r²SCAN predicts that a free-standing 3.02 nm thick (0001) film of MoP in P-6m2 (19 atomic layers, both faces Mo-terminated, with 5.5 N atoms/nm² adsorbed in an ordered layer on the top face) (remark: not checked against measurements) has a nitrogen adsorption energy ΔE$_{ads}$ per adatom (referenced to ½ N$_{2}$, negative if favorable, without zero-point correction) of -2.00 eV.